Computed values

Compound & Case & Method & Remark & Shortest bond from adsorbate H to surface Rh [Å] \\
\hline
H* on F-precovered, Al/Rh-terminated RhAl(110) (11.9 F/nm²) & slab cell with a surface area of 1.01 nm² & rev-vdW-DF2 & the surface itself rearranges; an adsorbed state may be short-lived; the layer has a lower arrangement that the search missed; may include a further rebuilding of the surface & 1.81 \\